Zn11BeTe2Se10 in P3m1, trigonal by r2SCAN meta-GGA → volume 23.2 A^3/atom
ZrV26 in Im-3m by r2SCAN meta-GGA → calculated band gap 0.00 eV